Relaxed structures from a DFT study of Si on Ga's site at the Ga core of the 30° Shockley partial in GaP (F-43m)

They can include metastable forms and reference structures, such as a clean host or a free molecule. Learned potentials proposed many of the starting structures, and made any amorphous part.

The defect in the perfect supercell (Ga287P288Si, charge -1), relaxed in r2SCAN:
576
Lattice="20.0321 -18.8864 0 20.0321 18.8864 0 0 0 15.4207" pbc="T T T"
P 20.031 -16.528 -0.001
Ga 22.256 -15.74 -0.001
P 15.581 -13.378 -0.001
P 22.257 -13.38 -0.001
Ga 17.806 -12.592 -0.001
Ga 24.484 -12.59 -0.001
P 11.129 -10.23 -0.001
P 17.806 -10.231 -0.001
P 24.485 -10.232 0
Ga 13.355 -9.444 -0.001
Ga 20.033 -9.444 0
Ga 26.709 -9.434 0.001
P 13.355 -7.082 -0.001
P 20.031 -7.083 0
P 26.692 -7.079 0.018
Ga 15.581 -6.296 -0.001
Ga 22.259 -6.297 0.001
Ga 28.944 -6.289 0.009
P 15.581 -3.935 -0.001
P 22.258 -3.936 0.001
P 28.921 -3.925 0.007
P 35.61 -3.937 -0.001
Ga 24.487 -3.151 0.003
Ga 31.157 -3.156 0.009
Ga 11.129 -3.146 -0.001
Ga 17.807 -3.148 0
P 11.129 -0.785 -0.002
P 17.807 -0.788 -0.001
P 24.485 -0.788 0.001
P 31.152 -0.771 0.018
Ga 20.034 -0.001 -0.001
Ga 26.713 -0.002 0.003
Ga 33.377 -0.004 0.001
P 6.678 2.362 -0.001
P 26.71 2.361 0
P 33.388 2.36 -0.001
Ga 22.259 3.147 -0.001
Ga 28.937 3.147 0
Ga 35.612 3.146 -0.001
P 28.935 5.509 -0.001
Ga 31.161 6.294 -0.001
P 11.129 8.659 -0.001
P 13.366 11.796 0.008
Ga 18.918 -15.74 1.926
P 18.919 -13.379 1.927
P 25.596 -13.378 1.927
Ga 14.468 -12.592 1.927
Ga 21.145 -12.592 1.927
P 14.468 -10.23 1.927
P 21.145 -10.231 1.928
P 27.821 -10.231 1.927
Ga 10.016 -9.443 1.926
Ga 16.694 -9.444 1.927
Ga 23.372 -9.444 1.927
Ga 30.046 -9.439 1.935
P 10.016 -7.082 1.926
P 16.693 -7.083 1.927
P 23.36 -7.083 1.935
P 30.041 -7.089 1.943
Ga 12.242 -6.295 1.926
Ga 18.919 -6.297 1.928
Ga 25.584 -6.299 1.935
Ga 32.267 -6.291 1.928
P 5.564 -3.934 1.925
P 12.242 -3.934 1.926
P 18.919 -3.936 1.927
P 25.59 -3.936 1.935
P 32.276 -3.926 1.943
Ga 7.789 -3.146 1.926
Ga 14.468 -3.147 1.926
Ga 21.146 -3.15 1.929
Ga 27.815 -3.143 1.929
Ga 34.495 -3.148 1.934
P 1.111 -0.789 1.926
P 7.79 -0.786 1.926
P 14.468 -0.787 1.926
P 21.146 -0.788 1.927
P 27.821 -0.781 1.935
P 34.499 -0.786 1.926
Ga 3.336 -0.001 1.926
Ga 10.016 0.003 1.926
Ga 16.695 0.001 1.925
Ga 23.374 -0.002 1.929
Ga 30.046 0.013 1.935
Ga 36.722 -0.003 1.926
P 3.338 2.36 1.926
P 10.017 2.363 1.926
P 16.694 2.361 1.923
P 23.372 2.36 1.927
P 30.045 2.371 1.935
P 36.725 2.36 1.927
Ga 5.564 3.149 1.926
Ga 18.92 3.149 1.925
Ga 25.598 3.147 1.928
Ga 32.274 3.146 1.927
Ga 12.243 3.152 1.925
P 12.243 5.511 1.924
P 18.92 5.508 1.922
P 25.597 5.509 1.926
P 32.274 5.509 1.927
Ga 7.791 6.299 1.926
Ga 14.468 6.306 1.921
Ga 21.145 6.296 1.924
Ga 27.823 6.296 1.927
P 14.461 8.666 1.914
P 21.145 8.656 1.922
P 27.823 8.657 1.926
Ga 16.688 9.447 1.917
Ga 23.37 9.443 1.924
P 16.682 11.807 1.914
P 23.37 11.804 1.923
Ga 18.909 12.587 1.92
Ga 25.595 12.591 1.925
P 18.917 14.949 1.923
Ga 21.141 15.736 1.924
P 15.582 5.509 3.847
Ga 17.806 6.298 3.849
P 17.805 8.657 3.845
Ga 20.03 9.443 3.849
P 20.032 11.803 3.847
Ga 22.255 12.59 3.85
P 20.031 -16.527 3.854
Ga 22.257 -15.739 3.854
P 15.58 -13.379 3.855
P 22.258 -13.378 3.855
Ga 17.806 -12.593 3.855
Ga 24.485 -12.59 3.854
P 11.129 -10.23 3.854
P 17.806 -10.231 3.855
P 24.484 -10.23 3.856
Ga 13.355 -9.443 3.854
Ga 20.032 -9.445 3.855
Ga 26.712 -9.441 3.856
P 13.354 -7.082 3.854
P 20.027 -7.084 3.858
P 26.703 -7.081 3.862
Ga 8.903 -6.295 3.853
Ga 15.58 -6.296 3.855
Ga 22.253 -6.297 3.861
Ga 28.935 -6.304 3.864
P 8.903 -3.934 3.853
P 15.581 -3.935 3.854
P 22.255 -3.936 3.859
P 28.937 -3.937 3.854
P 35.615 -3.939 3.855
Ga 4.449 -3.148 3.853
Ga 11.129 -3.146 3.854
Ga 17.807 -3.148 3.855
Ga 24.483 -3.15 3.86
Ga 31.168 -3.145 3.864
P 4.451 -0.787 3.853
P 11.129 -0.786 3.854
P 17.807 -0.788 3.853
P 24.483 -0.787 3.858
P 31.157 -0.782 3.862
P 37.837 -0.79 3.854
Ga 6.676 0.002 3.854
Ga 13.355 0.002 3.853
Ga 20.034 -0.001 3.854
Ga 26.71 0.001 3.86
Ga 33.385 -0.004 3.856
P 6.678 2.362 3.854
P 13.356 2.362 3.852
P 20.034 2.359 3.852
P 26.709 2.363 3.858
P 33.386 2.359 3.856
Ga 22.259 3.147 3.854
Ga 35.611 3.145 3.854
Ga 8.904 3.152 3.854
Ga 15.582 3.15 3.851
Ga 28.934 3.153 3.861
P 8.905 5.511 3.854
P 22.259 5.508 3.851
P 28.934 5.513 3.857
Ga 11.133 6.299 3.854
Ga 24.484 6.295 3.853
Ga 31.161 6.295 3.855
P 11.134 8.655 3.855
P 24.485 8.656 3.852
Ga 26.709 9.444 3.853
Ga 13.359 9.451 3.853
P 13.353 11.805 3.875
P 26.71 11.805 3.852
Ga 15.574 12.584 3.853
P 22.257 14.951 3.852
Ga 17.804 15.733 3.853
Ga 20.029 18.884 3.854
Ga 18.918 -15.741 5.782
P 18.919 -13.379 5.782
P 25.598 -13.377 5.782
Ga 14.467 -12.593 5.782
Ga 21.145 -12.592 5.782
P 14.467 -10.231 5.782
P 21.145 -10.231 5.783
P 27.826 -10.228 5.783
Ga 10.016 -9.443 5.782
Ga 16.693 -9.444 5.783
Ga 23.372 -9.443 5.784
P 10.016 -7.082 5.781
P 16.691 -7.083 5.784
P 23.369 -7.082 5.787
P 30.053 -7.081 5.788
Ga 12.241 -6.295 5.782
Ga 18.917 -6.296 5.785
Ga 25.599 -6.297 5.791
Ga 32.285 -6.304 5.802
P 5.565 -3.934 5.78
P 12.242 -3.934 5.782
P 18.918 -3.936 5.784
P 25.598 -3.935 5.786
P 32.274 -3.94 5.788
Ga 27.829 -3.153 5.783
Ga 34.5 -3.156 5.785
Ga 7.79 -3.146 5.781
Ga 14.468 -3.147 5.782
Ga 21.145 -3.149 5.785
P 1.112 -0.788 5.781
P 7.79 -0.786 5.781
P 14.468 -0.787 5.781
P 21.145 -0.788 5.783
P 27.823 -0.789 5.786
P 34.498 -0.791 5.783
Ga 3.337 0 5.781
Ga 10.016 0.003 5.782
Ga 16.695 0 5.78
Ga 23.372 -0.001 5.785
Ga 30.05 -0.002 5.791
Ga 36.722 -0.005 5.782
P 3.339 2.361 5.782
P 10.017 2.362 5.781
P 16.695 2.359 5.778
P 23.371 2.361 5.783
P 30.047 2.361 5.787
P 36.725 2.358 5.782
Ga 5.565 3.15 5.782
Ga 18.92 3.148 5.779
Ga 25.597 3.148 5.785
Ga 32.273 3.145 5.784
Ga 12.244 3.15 5.781
P 12.245 5.508 5.781
P 18.921 5.507 5.776
P 25.596 5.51 5.782
P 32.273 5.508 5.783
Ga 7.793 6.3 5.782
Ga 14.472 6.296 5.778
Ga 21.145 6.295 5.778
Ga 27.822 6.298 5.784
P 14.471 8.651 5.774
P 21.147 8.655 5.776
P 27.822 8.659 5.782
Ga 10.024 9.446 5.785
Ga 16.695 9.442 5.776
Ga 23.37 9.443 5.779
P 16.699 11.802 5.774
P 23.372 11.804 5.777
Ga 18.92 12.587 5.778
Ga 25.596 12.592 5.779
P 18.921 14.949 5.78
Ga 21.143 15.736 5.781
P 20.032 -16.527 7.71
Ga 22.257 -15.739 7.71
P 15.58 -13.38 7.71
P 22.259 -13.378 7.71
Ga 17.806 -12.593 7.71
Ga 24.486 -12.589 7.71
P 11.128 -10.231 7.71
P 17.806 -10.231 7.71
P 24.486 -10.229 7.711
Ga 13.354 -9.444 7.71
Ga 20.033 -9.444 7.711
Ga 26.715 -9.441 7.713
P 13.353 -7.083 7.71
P 20.031 -7.083 7.712
P 26.716 -7.081 7.717
Ga 8.903 -6.294 7.709
Ga 15.579 -6.296 7.71
Ga 22.259 -6.297 7.714
Ga 28.951 -6.3 7.72
P 8.903 -3.934 7.709
P 15.579 -3.935 7.71
P 22.259 -3.935 7.712
P 28.938 -3.937 7.713
P 35.612 -3.942 7.711
Ga 31.17 -3.162 7.72
Ga 4.451 -3.147 7.708
Ga 11.129 -3.146 7.709
Ga 17.806 -3.148 7.71
Ga 24.487 -3.15 7.714
P 4.452 -0.786 7.709
P 11.129 -0.786 7.709
P 17.806 -0.788 7.709
P 24.484 -0.788 7.712
P 31.161 -0.795 7.717
P 37.837 -0.791 7.709
Ga 6.677 0.002 7.709
Ga 13.356 0.001 7.708
Ga 20.033 0 7.71
Ga 26.712 -0.003 7.713
Ga 33.386 -0.007 7.713
P 6.679 2.362 7.709
P 13.357 2.359 7.707
P 20.032 2.36 7.708
P 26.71 2.36 7.712
P 33.386 2.357 7.711
Ga 15.583 3.147 7.706
Ga 22.258 3.148 7.71
Ga 28.936 3.146 7.714
Ga 35.611 3.144 7.71
Ga 8.905 3.152 7.709
P 8.906 5.511 7.71
P 15.584 5.504 7.705
P 22.258 5.508 7.707
P 28.934 5.509 7.711
Ga 11.134 6.302 7.709
Ga 17.808 6.295 7.704
Ga 24.483 6.297 7.709
Ga 31.161 6.294 7.711
P 11.136 8.658 7.711
P 17.811 8.653 7.702
P 24.483 8.657 7.707
Ga 13.368 9.446 7.707
Ga 20.033 9.442 7.704
Ga 26.708 9.445 7.709
P 13.358 11.801 7.721
P 20.037 11.802 7.704
P 26.71 11.806 7.708
Ga 15.582 12.577 7.707
Ga 22.259 12.589 7.705
P 22.26 14.951 7.707
Ga 17.802 15.732 7.708
Ga 20.029 18.883 7.709
Ga 18.917 -15.741 9.637
P 18.919 -13.379 9.637
P 25.599 -13.376 9.638
Ga 14.467 -12.594 9.637
Ga 21.145 -12.591 9.638
P 14.467 -10.231 9.637
P 21.147 -10.23 9.638
P 27.828 -10.227 9.639
Ga 10.015 -9.443 9.637
Ga 16.693 -9.445 9.638
Ga 23.375 -9.443 9.64
P 10.015 -7.082 9.637
P 16.692 -7.083 9.638
P 23.374 -7.083 9.641
P 30.082 -7.08 9.63
Ga 12.241 -6.295 9.637
Ga 18.918 -6.296 9.639
Ga 25.605 -6.298 9.647
P 32.282 -3.968 9.63
P 5.565 -3.933 9.636
P 12.241 -3.934 9.637
P 18.918 -3.935 9.638
P 25.599 -3.936 9.641
Ga 27.828 -3.152 9.641
Ga 34.496 -3.159 9.644
Ga 7.79 -3.146 9.637
Ga 14.467 -3.147 9.637
Ga 21.146 -3.149 9.639
P 1.112 -0.789 9.637
P 7.79 -0.785 9.637
P 14.468 -0.787 9.637
P 21.145 -0.788 9.638
P 27.824 -0.789 9.641
P 34.499 -0.794 9.639
Ga 3.336 0 9.637
Ga 10.016 0.004 9.637
Ga 16.695 0 9.636
Ga 23.373 -0.001 9.64
Ga 30.052 -0.008 9.647
Ga 36.722 -0.007 9.639
P 3.339 2.361 9.637
P 10.018 2.363 9.637
P 16.695 2.358 9.635
P 23.371 2.36 9.637
P 30.049 2.357 9.64
P 36.725 2.357 9.637
Ga 18.92 3.149 9.636
Ga 25.597 3.147 9.638
Ga 32.274 3.143 9.639
Ga 5.565 3.151 9.637
Ga 12.245 3.151 9.634
P 12.248 5.507 9.633
P 18.92 5.508 9.634
P 25.596 5.509 9.636
P 32.274 5.506 9.638
Ga 7.795 6.301 9.639
Ga 14.472 6.303 9.63
Ga 21.145 6.296 9.635
Ga 27.822 6.296 9.638
P 14.472 8.654 9.632
P 21.146 8.656 9.634
P 27.822 8.658 9.636
Ga 10.025 9.45 9.644
Ga 16.691 9.445 9.625
Ga 23.369 9.443 9.635
P 16.697 11.801 9.632
P 23.373 11.804 9.634
Ga 18.913 12.584 9.63
Ga 25.596 12.592 9.636
P 18.923 14.947 9.633
Ga 21.143 15.736 9.634
Ga 32.348 -6.348 9.715
Ga 28.959 -6.297 11.539
Ga 31.17 -3.17 11.54
Ga 13.374 9.548 11.534
Ga 15.488 12.537 11.534
P 20.031 -16.528 11.565
Ga 22.257 -15.739 11.565
P 15.58 -13.381 11.565
P 22.259 -13.378 11.565
Ga 17.805 -12.594 11.565
Ga 24.486 -12.588 11.565
P 11.129 -10.23 11.564
P 17.806 -10.232 11.565
P 24.489 -10.228 11.567
Ga 13.354 -9.444 11.565
Ga 20.033 -9.444 11.566
Ga 26.72 -9.438 11.568
P 13.354 -7.082 11.565
P 20.031 -7.083 11.565
P 26.723 -7.078 11.575
Ga 8.902 -6.295 11.564
Ga 15.58 -6.296 11.565
Ga 22.258 -6.297 11.567
P 35.621 -3.969 11.551
P 8.903 -3.934 11.564
P 15.58 -3.935 11.565
P 22.257 -3.936 11.566
P 28.936 -3.936 11.57
Ga 24.485 -3.151 11.568
Ga 4.449 -3.147 11.564
Ga 11.128 -3.146 11.565
Ga 17.807 -3.148 11.566
P 4.452 -0.786 11.564
P 11.129 -0.786 11.564
P 17.807 -0.788 11.565
P 24.485 -0.788 11.567
P 31.161 -0.801 11.575
P 37.835 -0.796 11.565
Ga 6.677 0.003 11.564
Ga 13.355 0.002 11.564
Ga 20.033 0 11.566
Ga 26.713 -0.001 11.568
Ga 33.385 -0.012 11.568
P 6.679 2.364 11.564
P 13.356 2.361 11.563
P 20.033 2.36 11.564
P 26.71 2.361 11.565
P 33.386 2.354 11.567
Ga 15.582 3.15 11.561
Ga 22.259 3.147 11.565
Ga 28.936 3.147 11.566
Ga 35.61 3.142 11.565
Ga 8.905 3.156 11.564
P 8.91 5.515 11.565
P 15.583 5.506 11.558
P 22.258 5.508 11.563
P 28.935 5.509 11.564
Ga 11.14 6.308 11.558
Ga 17.806 6.3 11.56
Ga 24.483 6.296 11.564
Ga 31.161 6.294 11.565
P 11.164 8.66 11.551
P 17.804 8.658 11.558
P 24.484 8.657 11.563
Ga 20.027 9.443 11.56
Ga 26.708 9.444 11.564
P 20.035 11.803 11.557
P 26.709 11.805 11.564
Ga 22.256 12.59 11.561
P 22.258 14.951 11.563
Ga 17.798 15.724 11.558
Ga 20.026 18.882 11.564
P 13.275 11.86 11.718
Ga 18.916 -15.742 13.492
P 18.919 -13.38 13.492
P 25.6 -13.375 13.492
Ga 14.467 -12.593 13.492
Ga 21.145 -12.592 13.492
P 14.467 -10.231 13.492
P 21.145 -10.231 13.493
P 27.834 -10.219 13.496
Ga 10.016 -9.443 13.492
Ga 16.693 -9.444 13.492
Ga 23.373 -9.443 13.494
P 10.016 -7.082 13.492
P 16.693 -7.083 13.492
P 23.371 -7.083 13.493
P 30.034 -7.093 13.488
Ga 12.241 -6.295 13.492
Ga 18.919 -6.297 13.493
Ga 25.6 -6.3 13.504
P 5.564 -3.934 13.491
P 12.242 -3.934 13.492
P 18.919 -3.936 13.493
P 25.595 -3.937 13.494
P 32.278 -3.918 13.489
Ga 34.521 -3.171 13.47
Ga 7.789 -3.146 13.492
Ga 14.468 -3.147 13.492
Ga 21.147 -3.149 13.494
Ga 27.82 -3.147 13.503
P 1.112 -0.788 13.491
P 7.79 -0.785 13.492
P 14.468 -0.787 13.492
P 21.146 -0.788 13.493
P 27.824 -0.785 13.494
P 34.493 -0.802 13.496
Ga 3.336 0 13.491
Ga 10.016 0.004 13.492
Ga 16.694 0.002 13.492
Ga 23.374 -0.002 13.494
Ga 30.053 -0.002 13.503
Ga 36.716 -0.009 13.492
P 3.339 2.361 13.492
P 10.017 2.363 13.491
P 16.694 2.361 13.491
P 23.372 2.36 13.492
P 30.048 2.36 13.492
P 36.724 2.356 13.492
Ga 18.92 3.15 13.491
Ga 25.598 3.147 13.493
Ga 32.274 3.144 13.493
Ga 5.565 3.151 13.492
Ga 12.243 3.154 13.491
P 12.245 5.511 13.489
P 18.919 5.509 13.489
P 25.597 5.509 13.492
P 32.274 5.507 13.492
Ga 7.795 6.306 13.492
Ga 14.469 6.307 13.48
Ga 21.144 6.296 13.49
Ga 27.823 6.296 13.492
P 14.465 8.659 13.455
P 21.144 8.656 13.489
P 27.822 8.657 13.491
Ga 10.045 9.43 13.47
Ga 16.685 9.449 13.487
Ga 23.368 9.443 13.49
P 16.69 11.806 13.455
P 23.37 11.804 13.49
Ga 18.908 12.586 13.479
Ga 25.594 12.591 13.491
P 18.918 14.948 13.488
Ga 21.14 15.736 13.49
Si 31.714 -5.9 14.462
Ga 8.902 -6.294 15.419
P 8.903 -3.934 15.419
Ga 4.449 -3.148 15.419
P 4.451 -0.787 15.419
P 37.836 -0.791 15.419
Ga 6.676 0.002 15.419
Ga 13.356 0.003 15.419
P 13.356 2.362 15.418
P 20.033 2.36 15.418
Ga 8.904 3.153 15.419
Ga 15.581 3.154 15.417
P 8.905 5.512 15.419
P 15.579 5.513 15.413
P 22.259 5.508 15.418
Ga 11.132 6.302 15.416
Ga 17.805 6.299 15.416
Ga 24.484 6.295 15.419
P 17.805 8.657 15.413
P 24.484 8.656 15.418
Ga 13.361 9.431 15.383
Ga 20.028 9.444 15.416
Ga 26.709 9.444 15.419
P 20.027 11.804 15.412
P 26.709 11.805 15.418
Ga 15.594 12.588 15.382
Ga 22.251 12.589 15.417
P 22.257 14.951 15.418
Ga 17.801 15.733 15.416
Ga 20.028 18.883 15.418
